First-principles data

Within PET-MAD-S 1.6 (machine-learned potential), ordered ZnTe0.25S0.75 (P-43m) is found to have a mixing energy relative to ZnTe and ZnS in the F-43m structure of 54.81 meV atom⁻¹.